Simulation summary

We ran r²SCAN+rVV10 on orthorhombic CsI2F3 [Cmcm] and found that its formation energy is -1.61 eV/atom.
We ran r²SCAN, of the electrons alone, at long wavelengths on Na2O2 [Cmce] and found that its birefringence is 0.108 and its refractive index is 1.522.
When C15 Al2Y is calculated with r²SCAN, the resistivity at 300 K is 28.5 μΩ cm.
We ran r²SCAN+rVV10 on cubic sodium lanthanum sulfide NaLa3S4 [Pm-3m] and found that its computed band gap is 0.00 eV.
We ran the Bethe-Salpeter equation (on r²SCAN's bands) on Cs2(NH2)F [Cm] and found that its binding energy of the lowest singlet exciton by the Bethe-Salpeter equation is 1.263 eV, its height of the first bright exciton above the lowest singlet is 0.000 meV, its total oscillator strength of the first bright exciton is 0.30 per nm³, its best-polarised oscillator strength of the first bright exciton is 0.9 per nm³ and its height of the lowest singlet exciton above the lowest triplet is 379.5 meV.
When hexagonal LaPdSn intermetallic [P-62m] is calculated with r²SCAN, the magnetic moment is 0.00 μB/atom.
When HfAuZn [P63/mmc] is calculated with GGA-PBEsol, the resistivity at 300 K is 29.8 μΩ cm.
We ran r²SCAN, of the electrons alone on TlPbLaCl6 [P-6] and found that its birefringence is 0.006 and its refractive index is 2.098.
We ran r²SCAN+rVV10 on Tl2BaS2 [R-3m] and found that its hole mass in the heaviest direction is 0.50 mₑ, its holes' distance to the next band at their edge is 1.34 eV, its electrons' least distance to the next band, among the states near their edge is 0.37 eV, its holes' least distance to the next band, among the states near their edge is 1.23 eV and its mean mass of the heavier carrier is 0.54 mₑ.
We ran r²SCAN+rVV10 on CsTaF6 [R-3] and found that its formation energy is -3.56 eV/atom.
We ran r²SCAN on monoclinic potassium mercury tin fluoride K3Hg6Sn4F23 [C2/m] and found that its formation energy is -2.36 eV/atom.
When hexagonal Li2Ir intermetallic [P6/mmm] is calculated with GGA-PBEsol, the product of λ and the phonons' mean square energy is 122 meV² and the logarithmic mean energy of the phonons that couple is 14.8 meV.
When trigonal strontium silver iodide SrAgI [P-3m1] is calculated with r²SCAN+rVV10, the least plasma energy over polarisations is 0.88 eV, the share of sunlight that a flat surface absorbs is 65 %, the plasmonic quality −ε1/ε2 at 1550 nm is 0.35, the reflectance at 1550 nm is 45 % and the contrast of the reflectance between polarisations at 1550 nm is 44 points.
We ran r²SCAN+rVV10 on trigonal K2Ba2Pt intermetallic [P3m1] and found that its bulk modulus is 9 GPa, its shear modulus is 3 GPa and its Young's modulus is 9 GPa.
We ran r²SCAN+rVV10 on L-SbOF [Pnma] and found that its formation energy is -1.94 eV/atom.
We ran r²SCAN+rVV10 on monoclinic Nb2B2O11C2 [Cm] and found that its density is 2.31 g/cm³, its energy above competing phases is 160 meV/atom and its cohesive energy is 6.51 eV/atom.
When cubic lithium protactinium oxide Li3PaO4 [Pm-3n] is calculated with the learned potential PET-MAD, at its own relaxed structure and not DFT's, the volume, as a learned potential alone relaxes it is 9.94 Å³ per atom, the formation energy, as a learned potential alone relaxes it is -2.681 eV per atom and the energy above rivals, as a learned potential alone relaxes it is 249 meV per atom.
When orthorhombic HfCs2Se2S [Cmcm] is calculated with r²SCAN+rVV10, the magnetic moment is 0.00 μB/atom.
When Cs2HgPdBr6 [I4/mmm] is calculated with r²SCAN+rVV10, the density is 5.26 g/cm³, the energy above competing phases is -12 meV/atom and the cohesive energy is 2.73 eV/atom.
We ran r²SCAN on tetragonal rhodium copper hydride RhCuH2 [P4/mmm] and found that its density is 9.24 g/cm³, its energy above competing phases is 39 meV/atom, its cohesive energy is 3.48 eV/atom and its states at Fermi level is 0.23 per eV per atom.
When cubic potassium barium antimonide KBaSb [F-43m] is calculated with r²SCAN+rVV10, the magnetic moment is 0.00 μB/atom.
We ran HSE on tetragonal lithium thallium lutetium oxide Li2TlLuO4 [I-4m2] and found that its computed band gap is 1.62 eV.
When Li6Mg5In4Cl20 [I4/mmm] is calculated with HSE, the computed band gap is 4.49 eV.
When hexagonal zirconium platinum phosphide ZrPtP [P-6m2] is calculated with r²SCAN, the density is 10.33 g/cm³, the energy above competing phases is 61 meV/atom, the cohesive energy is 6.14 eV/atom and the states at Fermi level is 0.57 per eV per atom.
When tetragonal lanthanum technetium silicide LaTcSi3 [I4mm] is calculated with r²SCAN, the volume is 18.7 Å³/atom.
We ran HSE on KSn2I5 [I4/mcm] and found that its computed band gap is 2.00 eV.
We ran G0W0 with spin-orbit coupling on cubic thallium lead oxide Tl2Pb2O3 [I213] and found that its computed band gap is 3.38 eV.
We ran r²SCAN on orthorhombic bismuth scandium oxide BiScO3 [Pnma] (temperature: 300) and found that its share of the heat-carrying phonons' scattering that is by four-phonon collisions at 300 K by the Boltzmann equation in r2SCAN is 22 % and its free path beyond which half of the heat is carried at 300 K by the Boltzmann equation in r2SCAN is 14.1 nm.
We ran HSE06+D3 on orthorhombic lithium barium lutetium sulfide LiBaLuS3 [Cmcm] and found that its volume is 21.7 Å³/atom.
When orthorhombic copper gold sulfide CuAuS [Cmcm] is calculated with HSE, the volume is 21.9 Å³/atom.
We ran r²SCAN on orthorhombic molybdenum phosphide MoP3 [Pnma] and found that its spin polarisation of the current, negative for the minority spin is 0.0 %, its lowest plasma frequency of any direction is 1.94 eV, its highest plasma frequency of any direction is 3.44 eV, its resistivity times mean free path is 23.6 10⁻¹⁶ Ω m², its resistivity times mean free path, along the best axis is 14.4 10⁻¹⁶ Ω m² and its resistivity times mean free path, along the worst axis is 45.2 10⁻¹⁶ Ω m².
We ran Boltzmann equation in PET-MAD, on a structure that the potential relaxed and DFT didn't on monoclinic sodium zinc oxide Na2Zn2O3 [C2/m] (temperature: 300) and found that its mean lattice thermal conductivity at 300 K by the Boltzmann equation in a learned potential is 5.03 W/(m K), its lattice thermal conductivity in its best direction at 300 K by the Boltzmann equation in a learned potential is 6.41 W/(m K), its lattice thermal conductivity in its worst direction at 300 K by the Boltzmann equation in a learned potential is 3.49 W/(m K), its ratio of the best direction's lattice thermal conductivity to the worst's at 300 K by the Boltzmann equation in a learned potential is 1.84, its mean lattice thermal conductivity with one isotope of each element at 300 K by the Boltzmann equation in a learned potential is 5.08 W/(m K) and its mean width of the phonons, as a share of their frequency, at 300 K by the Boltzmann equation in a learned potential is 3.4 %.